Computed values

Within HSE06, the (001) surface of V2TaNbO8 in Immm (10.0 Å film) is found to have an E_vac − E_VBM of 6.00 eV.
Within PBEsol, the (11-20) surface of SrOs2O6 in P-31m (10.6 Å film) (remark: doubtful: the cells may differ in a second way, such as a distortion that only some of them made, so their differences needn't come from the stated change) is found to have an E_vac − E_VBM of 4.76 eV.
Within HISS, the (001) surface of NaAg2Cl3 in I4/mmm (16.4 Å film) is found to have an E_vac − E_VBM of 7.01 eV.
Within LDA, a sheet of Mo5Se8Te2 in Cm (2 layers) is found to have an E_vac − E_VBM of 5.09 eV.
The (010) facet of ordered InP0.4As0.4Sb0.2 in No. 8 (film 6.5 angstroms in thickness) was studied in HSE06, where its E_vac − E_VBM equals 5.33 eV.
Within N12-SX, the (11-20) surface of MgBe2Zn2S5 in R3m (3.7 Å film) is found to have an E_vac − E_VBM of 7.05 eV.
The (010) surface of Ga2AlAsSe3 in Cm (7.7 Å film) was studied in r2SCAN (remark: doubtful: the cells may differ in a second way, such as a distortion that only some of them made, so their differences needn't come from the stated change), where its E_vac − E_VBM equals 6.21 eV.
A 2D sheet of hafnium tungstate in No. 164 (3-layer slab) was studied in rev-vdW-DF2, where its E_vac − E_VBM equals 9.16 eV.
Within HSE06, the (110) facet of TiVO4 in No. 20 (film 13.8 angstroms in thickness) is found to have an E_vac − E_VBM of 5.94 eV.
Within PBEsol+D3, the (010) facet of Ag2S3 in No. 43 (film 12.3 angstroms in thickness) is found to have an E_vac − E_VBM of 5.24 eV.
The (001) facet of pyrite-type lead dioxide in No. 205 (film 8.1 angstroms in thickness) was studied in PBEsol+D3(BJ), where its E_vac − E_VBM equals 7.20 eV.
Within N12-SX, the (11-20) facet of BaBi2O6 in No. 162 (film 11.2 angstroms in thickness) is found to have an E_vac − E_VBM of 8.08 eV.
The (100) facet of Ba2CaB2S6 in No. 12 (film 14.9 angstroms in thickness) was studied in PBEsol+D3, where its E_vac − E_VBM equals 4.22 eV.
A 2D sheet of tin arsenide in No. 160 (3-layer slab) was studied in rMS-RPBEl, where its E_vac − E_VBM equals 4.58 eV.
Within r2SCAN, the (010) surface of YHOSe in P21/m (9.9 Å film) is found to have an E_vac − E_VBM of 5.03 eV.
The (001) facet of germania in No. 12 (film 6.0 angstroms in thickness) was studied in SOGGA, where its E_vac − E_VBM equals 8.31 eV.
The (100) facet of RbMgAgTe2 in No. 119 (film 13.4 angstroms in thickness) was studied in HISS+SOC, where its E_vac − E_VBM equals 4.92 eV.
Within vdW-DF2, a 2D sheet of ordered W0.4Mo0.6SSe in No. 8 (1L nanosheet) (remark: doubtful) is found to have an E_vac − E_VBM of 5.95 eV.
Within r2SCAN, the (100) facet of FrAuI2Cl in No. 139 (film 12.2 angstroms in thickness) is found to have an E_vac − E_VBM of 6.06 eV.
The (11-20) facet of LiBaBi in No. 194 (film 12.4 angstroms in thickness) was studied in PBEsol+D3(BJ), where its E_vac − E_VBM equals 3.29 eV.
The (110) facet of CdSn4Se5 in No. 87 (film 13.2 angstroms in thickness) was studied in r2SCAN, where its E_vac − E_VBM equals 4.35 eV.
The (001) facet of BaIr2 in No. 212 (film 5.0 angstroms in thickness) was studied in TASK, where its E_vac − E_VBM equals 2.63 eV.
Within r2SCAN, the (110) surface of Lu2Ge2O7 in C2/m (10.7 Å film) is found to have an E_vac − E_VBM of 7.09 eV.
The (010) facet of InAl2As3 in No. 9 (film 6.2 angstroms in thickness) was studied in PBEsol, where its E_vac − E_VBM equals 5.20 eV.
Within r2SCAN, the (001) facet of silver antimony sulfide in No. 13 (film 5.4 angstroms in thickness) is found to have an E_vac − E_VBM of 5.39 eV.
The (010) facet of BaCuBiTe3 in No. 11 (film 13.2 angstroms in thickness) was studied in PBEsol, where its E_vac − E_VBM equals 4.41 eV.
The (010) surface of CsK2Cl3 in Immm (6.6 Å film) was studied in HSE06, where its E_vac − E_VBM equals 6.86 eV.
The (11-20) surface of SnHgS2 in R-3m (5.4 Å film) was studied in r2SCAN, where its E_vac − E_VBM equals 5.58 eV.
Within HSE06, the (100) surface of La2NBi in P4/nmm (9.5 Å film) (remark: doubtful: this k-mesh is coarse for a metal) is found to have an E_vac − E_VBM of 3.13 eV.
Within r2SCAN+rVV10, the (110) surface of SrMg2CrN4 in Pmn21 (8.8 Å film) is found to have an E_vac − E_VBM of 2.89 eV.
The (11-20) surface of Cu2FeAlO4 in P-3m1 (5.6 Å film) was studied in PBEsol (remark: doubtful), where its E_vac − E_VBM equals 4.59 eV.
A 2D sheet of W2SnS5Te in No. 8 (1L nanosheet) was studied in r2SCAN+rVV10 (remark: doubtful), where its E_vac − E_VBM equals 6.00 eV.